DFT results

We ran ωB97M-V//ωB97X-D3(BJ) on gaseous SiCl3CHSiCl3 (remark: not checked against measurements) and found that its adiabatic electron affinity is 3.50 eV.

When gaseous BH2 (name: boron dihydride) is calculated with PBE0-D3(BJ)//ωB97X-D3(BJ) (remark: not checked against measurements; a ground state's spin is unsure), the adiabatic electron affinity is 0.40 eV and the anion vertical detachment energy is 0.39 eV.

We ran B2GP-PLYP-D3(BJ)//ωB97X-D3(BJ) on gaseous Si(NH2) (name: amidosilicon) (remark: not checked against measurements; a ground state's spin is unsure; the ion is at best metastable) and found that its adiabatic electron affinity is -0.05 eV and its anion vertical detachment energy is 0.22 eV.

When gaseous SnMe3(GeH3) (name: (germyl)trimethyltin) is calculated with B2GP-PLYP-D3(BJ)//ωB97X-D3(BJ) (remark: not checked against measurements; the ion is at best metastable), the adiabatic electron affinity is -0.18 eV and the anion vertical detachment energy is 1.09 eV.

We ran CCSD(T)//ωB97X-D3(BJ) on gaseous W(CO)2(NO) (name: dicarbonyl(nitrosyl)tungsten) (remark: not checked against measurements; a ground state's spin is unsure) and found that its adiabatic electron affinity is 1.96 eV.

We ran B2GP-PLYP-D3(BJ)//ωB97X-D3(BJ) on gaseous AlH2(NMe2) (name: (dimethylamido)dihydridoaluminium) (remark: not checked against measurements; the ion is at best metastable) and found that its adiabatic electron affinity is -0.12 eV and its anion vertical detachment energy is 0.53 eV.

We ran B2GP-PLYP-D3(BJ)//ωB97X-D3(BJ) on gaseous Ni(CO)3(thf) (name: tricarbonyl(tetrahydrofuran)nickel) (remark: not checked against measurements; spin-contaminated) and found that its adiabatic electron affinity (the anion is in loosely held pieces) is 0.41 eV and its anion vertical detachment energy (the anion is in loosely held pieces) is 1.17 eV.

We ran B2GP-PLYP-D3(BJ)//ωB97X-D3(BJ) on gaseous Mg(O2CH)2 (name: bis(formato)magnesium) (remark: not checked against measurements; the ion is at best metastable) and found that its adiabatic electron affinity is 0.06 eV and its anion vertical detachment energy is 0.99 eV.

We ran ωB97M-V//ωB97X-D3(BJ) on gaseous COF2 (name: carbonyl fluoride) (remark: not checked against measurements) and found that its adiabatic electron affinity is 0.01 eV and its anion vertical detachment energy is 2.00 eV.

When gaseous SeS (name: selenium monosulfide) is calculated with ωB97M-V//ωB97X-D3(BJ), the adiabatic electron affinity is 1.84 eV.

We ran B2GP-PLYP-D3(BJ)//ωB97X-D3(BJ) on gaseous SiMe2 (name: dimethylsilicon) and found that its adiabatic electron affinity is 0.41 eV.

When gaseous Zr(iPr)(OMe)3 (name: isopropyltrimethoxozirconium) is calculated with B2GP-PLYP-D3(BJ)//ωB97X-D3(BJ) (remark: not checked against measurements; the ion is at best metastable), the adiabatic electron affinity is -0.51 eV and the anion vertical detachment energy is 0.59 eV.

We ran ωB97M-V//ωB97X-D3(BJ) on gaseous SbCl(SMe) (name: chloro(methanethiolato)antimony) (remark: not checked against measurements) and found that its adiabatic electron affinity is 1.88 eV.

We ran B2GP-PLYP-D3(BJ)//ωB97X-D3(BJ) on gaseous WHF (name: fluorohydridotungsten) (remark: not checked against measurements; a ground state's spin is unsure) and found that its adiabatic electron affinity is 1.12 eV and its anion vertical detachment energy is 1.25 eV.

We ran PBE0-D3(BJ)//ωB97X-D3(BJ) on gaseous Htfac (name: trifluoroacetylacetone (enol)) (remark: this method's mean absolute error is over its lab check's limit) and found that its adiabatic electron affinity is 0.88 eV.

We ran ωB97M-V//ωB97X-D3(BJ) on gaseous GeH3(OH) (name: hydroxygermane) (remark: not checked against measurements; the ion is at best metastable) and found that its adiabatic electron affinity is -0.72 eV and its anion vertical detachment energy is 0.69 eV.

When gaseous Cu(acac)(NCMe) (name: (acetonitrile)(acetylacetonato)copper) is calculated with r2SCAN-D4//ωB97X-D3(BJ) (remark: not checked against measurements; the ion is at best metastable; a dipole-bound anion wouldn't show in this basis), the adiabatic electron affinity is 0.06 eV.

We ran ωB97M-V//ωB97X-D3(BJ) on gaseous Si(CH2SiMe3)(OMe)2 (name: dimethoxo(trimethylsilylmethyl)silicon) (remark: not checked against measurements) and found that its adiabatic electron affinity is 1.39 eV.

When gaseous SiHFCl (name: chlorofluorosilyl radical) is calculated with r2SCAN-D4//ωB97X-D3(BJ) (remark: this method's mean absolute error is over its lab check's limit), the adiabatic electron affinity is 1.86 eV.

We ran PBE0-D3(BJ)//ωB97X-D3(BJ) on gaseous AsH2(OEt) (name: ethoxyarsine) (remark: not checked against measurements; the ion is at best metastable) and found that its adiabatic electron affinity is -0.27 eV and its anion vertical detachment energy is 0.85 eV.

When gaseous GaH2(NEt2) (name: (diethylamido)dihydridogallium) is calculated with PBE0-D3(BJ)//ωB97X-D3(BJ) (remark: not checked against measurements; the ion is at best metastable), the adiabatic electron affinity is 0.03 eV and the anion vertical detachment energy is 0.79 eV.

We ran r2SCAN-D4//ωB97X-D3(BJ) on gaseous NO2 (name: nitrogen dioxide) (remark: this method's mean absolute error is over its lab check's limit) and found that its adiabatic electron affinity is 1.92 eV.

We ran ωB97M-V//ωB97X-D3(BJ) on gaseous Hf(SiCl3)Cl2 (name: dichloro(trichlorosilyl)hafnium) (remark: not checked against measurements) and found that its adiabatic electron affinity is 2.08 eV.

We ran ωB97M-V//ωB97X-D3(BJ) on gaseous CH3CHNC(N(CH3)2)NHCH(CH3)2 (remark: not checked against measurements) and found that its adiabatic electron affinity is 0.00 eV.

We ran ωB97M-V//ωB97X-D3(BJ) on gaseous GeMe3Br (name: bromotrimethylgermane) (remark: not checked against measurements; the ion is at best metastable; a dipole-bound anion wouldn't show in this basis) and found that its adiabatic electron affinity (the anion is in loosely held pieces) is -0.15 eV.

We ran PBE0-D3(BJ)//ωB97X-D3(BJ) on gaseous SF3 (name: sulfur trifluoride) (remark: this method's mean absolute error is over its lab check's limit) and found that its adiabatic electron affinity is 2.77 eV.

We ran ωB97M-V//ωB97X-D3(BJ) on gaseous NbF4(NH3) (name: amminetetrafluoroniobium) (remark: not checked against measurements) and found that its adiabatic electron affinity (the anion is in loosely held pieces) is 0.85 eV.

When gaseous MoO2(acac) (name: (acetylacetonato)dioxomolybdenum) is calculated with r2SCAN-D4//ωB97X-D3(BJ) (remark: not checked against measurements; a ground state's spin is unsure), the adiabatic electron affinity is 1.52 eV and the anion vertical detachment energy is 1.73 eV.

When gaseous SiH2(nPr) (name: dihydrido(propyl)silicon) is calculated with PBE0-D3(BJ)//ωB97X-D3(BJ) (remark: this method's mean absolute error is over its lab check's limit), the adiabatic electron affinity is 1.12 eV.

We ran ωB97M-V//ωB97X-D3(BJ) on gaseous S(OiPr) (name: isopropoxosulfur) (remark: not checked against measurements) and found that its adiabatic electron affinity is 1.64 eV.

We ran B2GP-PLYP-D3(BJ)//ωB97X-D3(BJ) on gaseous Fe(C2H4)(CO)4 (name: tetracarbonyl(ethylene)iron) (remark: not checked against measurements; the double hybrid and the other functionals disagree; spin-contaminated) and found that its adiabatic electron affinity (the anion is in loosely held pieces) is -0.44 eV.

When gaseous GaMe2(NHMe) (name: dimethyl(methylamido)gallium) is calculated with B2GP-PLYP-D3(BJ)//ωB97X-D3(BJ) (remark: not checked against measurements; the ion is at best metastable), the adiabatic electron affinity is -0.33 eV and the anion vertical detachment energy is 0.45 eV.